{"formula": "CH₂CC(ads) → CH₂C(ads) + C(ads) on Ru(0001)", "xc": "harmonic transition-state theory on RPBE//rev-vdW-DF2", "200 °C forward rate constant, log10(k/s⁻¹)": 2.1, "300 °C forward rate constant, log10(k/s⁻¹)": 4.0, "400 °C forward rate constant, log10(k/s⁻¹)": 5.3, "300 °C reverse rate constant per site at unit coverages, log10(k/s⁻¹)": -0.3}